DFT results

| crystal | space group | case | theory | remark | result |
|---|---|---|---|---|---|
| triclinic C$_{14}$H$_{12}$N$_{2}$O$_{4}$ | P-1 | (001) plane strained biaxially by -1.6% | r2SCAN+D3(BJ) | doubtful: the cell may not be fully relaxed | calculated smallest valence-to-conduction band gap at the same k-point 3.268 eV |
| orthorhombic CsRb$_{3}$P$_{2}$Br$_{10}$ | Pmm2 | pressurized to 1.5 GPa | r2SCAN+D3(BJ) | - | harmonic average of the effective mass of holes over crystal directions 1.418 mₑ |
| tetragonal Y$_{2}$Co$_{4}$Si$_{3}$P | P4mm | ferromagnetic (001) planes stacked antiferromagnetically | SOGGA | - | near-Fermi-level density of states (DOS, window half-width ≈ 0.2 eV) 0.621 states/eV per atom; spin polarisation of the electronic states near the Fermi level 15.09 %; largest single-site spin moment (m$_{max}$) 0.295 μ_B; ΔE vs. the FM-initialized calculation 0.00 meV per Co atom |
| hexagonal YZnAl | P6$_{3}$/mmc | - | TM | - | near-Fermi-level density of states (DOS, window half-width ≈ 0.4 eV) 0.564 states/eV per atom |
| orthorhombic Cs$_{2}$NiGe$_{2}$O$_{6}$ | C222$_{1}$ | - | PBE+U | - | formation energy -1.95 eV atom⁻¹ |
| NaBiSn2O6 | C2/m | - | DFT-PBEsol | - | bulk modulus 46 GPa |
| rhombohedral La$_{2}$SnBr$_{2}$ | R-3m | +2% biaxial strain in (0001), no Poisson relaxation | r2SCAN+D3(BJ) | - | calculated band gap E$_{g}$ 0.58 eV |
| tetragonal TaTiRu$_{3}$Co$_{3}$ | P-4m2 | - | SevenNet-0 (machine-learned potential) | - | softest optical mode frequency at q = 0 (negative if unstable) 78.26 cm⁻¹ |
| C8H7SbSe2 | P21 | - | rVV10 | - | formation energy 0.18 eV atom⁻¹ |
| orthorhombic ordered Cd$_{0.5}$Hg$_{0.5}$S | Pna2$_{1}$ | (001) plane strained biaxially by +1.5% | DFT-PBEsol | - | energy relative to the unstrained structure 3.313 meV per atom; mean in-plane stress (negative in compression) 1.409 GPa |
| tetragonal Ta$_{2}$CoPt$_{2}$CuAl$_{2}$ | P-4m2 | - | DFT (LDA) | - | near-Fermi-level density of states (DOS, window half-width ≈ 0.2 eV) 0.663 states/eV per atom; spin polarisation of the electronic states near the Fermi level -38.19 %; largest single-site spin moment (m$_{max}$) 0.846 μ_B |
| NbCu2Al6 | Fmmm | - | DFT-PBEsol | - | formation energy -0.17 eV atom⁻¹ |
| W2CrS4Se2 | P3m1 | - | DFT-r2SCAN | - | harmonic average of the effective mass of holes over crystal directions 1.036 mₑ |
| orthorhombic BaSrAl$_{4}$Te$_{4}$Se$_{4}$ | C222 | - | mBJ | - | calculated band gap E$_{g}$ 2.74 eV |
| trigonal CsCrTeO$_{6}$ | P312 | pressurized to 5 GPa | DFT-r2SCAN | - | calculated band gap E$_{g}$ 0.77 eV |
| hexagonal U$_{2}$Hf | P6/mmm | - | DFT-r2SCAN | - | atomic volume 20.3 A^3/atom |
| tetragonal CrMoO$_{6}$ | P4/mmm | with the lattice vectors of WMoO$_{6}$ | revTPSS | - | near-Fermi-level density of states (DOS, window half-width ≈ 0.2 eV) 0.471 states/eV per atom; spin polarisation of the electronic states near the Fermi level -62.97 %; largest single-site spin moment (m$_{max}$) 0.775 μ_B |
| trigonal Sc$_{2}$Zr$_{3}$N$_{4}$ | P-3m1 | - | DFT (LDA) | doubtful | near-Fermi-level density of states (DOS, window half-width ≈ 0.2 eV) 0.413 states/eV per atom |
| La2PbI2 | R-3m | +1% biaxial strain in the (001) plane | r2SCAN+D3(BJ) | - | photon energy at which the absorption coefficient reaches 10 μm⁻¹ 0.828 eV; reflectivity R(λ = 589 nm) 24.69 %; RI at 589 nm 2.595; imaginary refractive index (589 nm) 0.927; RI at 193 nm 1.572; imaginary refractive index (193 nm) 1.764 |
| hexagonal TaNb$_{2}$MoS$_{8}$ | P-6m2 | uniaxial [1-100] strain of +1.5% | MS-B86bl | - | near-Fermi-level density of states (DOS, window half-width ≈ 0.4 eV) 0.514 states/eV per atom |
| monoclinic Be$_{2}$ZnHg$_{5}$S$_{8}$ | C2 | - | SG4 | - | calculated smallest valence-to-conduction band gap at the same k-point 0.724 eV |
| orthorhombic Cs$_{4}$Mg$_{2}$Cd$_{2}$Sb$_{3}$As | Fmm2 | pressurized to 1 GPa | DFT-PBEsol | doubtful: the gap is so narrow that the bands may be inverted | harmonic average of the effective mass of holes over crystal directions 0.370 mₑ |
| trigonal NaCu$_{2}$LaAs$_{2}$ | P-3m1 | - | DFT-r2SCAN | - | density 5.937 g cm⁻³; average distance from each atom to its closest neighbor 2.655 Å; unit-cell parameter a 4.203 Å; c 8.024 Å; As-site bond length averaged over the 3 nearest neighbours 2.430 Å |
| rhombohedral ordered Sc$_{0.25}$Al$_{0.75}$N | R3m | with the lattice vectors of GaAl$_{3}$N$_{4}$ | DFT-HSE06 | - | calculated smallest valence-to-conduction band gap at the same k-point 4.495 eV |